Calculated properties

Ni2TlSe2 in I4/mmm
functional: PBEsol
ρλ along the c-axis: 18.62 10⁻¹⁶ Ω m²

Pt2Al3 in P-3m1, under an applied pressure of 8 GPa
functional: PBE
ρλ along the c-axis: 27.23 10⁻¹⁶ Ω m²

TiNb2CN2 in P-3m1
functional: PBEsol
ρλ along the c-axis: 6.619 10⁻¹⁶ Ω m²

Ni2In3 in P-3m1, under an applied pressure of 3 GPa
functional: PBEsol
ρλ along the c-axis: 18.26 10⁻¹⁶ Ω m²

Li3Ga2 in R-3m
functional: PBE
ρλ along the c-axis: 18.66 10⁻¹⁶ Ω m²

Pd3In2 in R-3m, at the lattice parameters of Li3In2
functional: PBE
ρλ along the c-axis: 10.32 10⁻¹⁶ Ω m²

NiAs-type RhTe
functional: PBEsol
ρλ along the c-axis: 7.861 10⁻¹⁶ Ω m²

Zr2TiN3 in I4/mmm
functional: PBEsol
ρλ along the c-axis: 10.53 10⁻¹⁶ Ω m²

HfZr2CN2 in P3m1
functional: PBE
ρλ along the c-axis: 9.919 10⁻¹⁶ Ω m²

CrNbMo2C2 in P3m1
functional: PBEsol
ρλ along the c-axis: 12.67 10⁻¹⁶ Ω m²

W2NbCN2 in P3m1
functional: PBE
ρλ along the c-axis: 16.09 10⁻¹⁶ Ω m²

ThCr2Si2-type LaCo2Si2
functional: PBEsol
ρλ along the c-axis: 8.997 10⁻¹⁶ Ω m²

TiW2CN2 in P-6m2
functional: PBEsol
ρλ along the c-axis: 106.9 10⁻¹⁶ Ω m²

hcp Mg
functional: r2SCAN
ρλ along the c-axis: 9.662 10⁻¹⁶ Ω m²

ZrNbSe4 in P-3m1
functional: PBE+D3(BJ)
ρλ along the c-axis: 249.5 10⁻¹⁶ Ω m²

Al2Ir in P4/mmm
functional: PBE
ρλ along the c-axis: 15.96 10⁻¹⁶ Ω m²

YNi2Si2 in I4/mmm
functional: PBEsol
ρλ along the c-axis: 7.546 10⁻¹⁶ Ω m²

TiAl4 in R-3m
functional: PBE
ρλ along the c-axis: 25.08 10⁻¹⁶ Ω m²

LaCuAl3 in I4mm
functional: PBE
ρλ along the c-axis: 24.93 10⁻¹⁶ Ω m²

HfTi2CN2 in P-3m1
functional: PBEsol
ρλ along the c-axis: 13.15 10⁻¹⁶ Ω m²

HfWVC3 in P3m1
functional: PBE
ρλ along the c-axis: 15.36 10⁻¹⁶ Ω m²

BaRu2P2 in I4/mmm
functional: PBE
ρλ along the c-axis: 32.29 10⁻¹⁶ Ω m²

PtTe2 in P-3m1, at the lattice parameters of VTe2
functional: PBE+D3(BJ)
ρλ along the c-axis: 10.31 10⁻¹⁶ Ω m²

L10 AuCu in P4/mmm, at 3 GPa
functional: PBE
ρλ along the c-axis: 9.062 10⁻¹⁶ Ω m²

HfTe2 in P-3m1
functional: rev-vdW-DF2
ρλ along the c-axis: 96.48 10⁻¹⁶ Ω m²

SrGa4 in I4/mmm
functional: PBE
ρλ along the c-axis: 43.12 10⁻¹⁶ Ω m²

ε-TiH2 in I4/mmm
functional: RPBE
ρλ along the c-axis: 13.96 10⁻¹⁶ Ω m²

hexagonal WC in P-6m2
functional: r2SCAN
ρλ along the c-axis: 32.18 10⁻¹⁶ Ω m²

LaRu2Si2 in I4/mmm
functional: PBE
ρλ along the c-axis: 9.599 10⁻¹⁶ Ω m²

ThCr2Si2-type BaRu2As2
functional: PBEsol
ρλ along the c-axis: 31.66 10⁻¹⁶ Ω m²

PtCu3Al in R3m
functional: PBE
ρλ along the c-axis: 14.44 10⁻¹⁶ Ω m²

PtAl5 in P4/mmm, at the lattice parameters of NiAl5
functional: PBE
ρλ along the c-axis: 13.67 10⁻¹⁶ Ω m²